Relaxed structures from a DFT study of the gas-phase protolysis SiI2(OCH3)2 + HI → SiI3OCH3 + CH3OH

They can include metastable forms and fragments. Learned potentials proposed many of the starting structures.

A free molecule (1 C, 3 H, 3 I, 1 O and 1 Si atoms, singlet), relaxed in ωB97X-D3(BJ):
9
pbc="F F F"
C 1.104 -0.906 0.327
H 1.729 -0.51 -0.49
H 1.322 -1.974 0.467
H 1.335 -0.362 1.257
O -0.279 -0.787 0.005
Si -1.027 0.619 -0.285
I -0.856 2.068 1.631
I -0.012 1.736 -2.162
I -3.316 0.117 -0.75
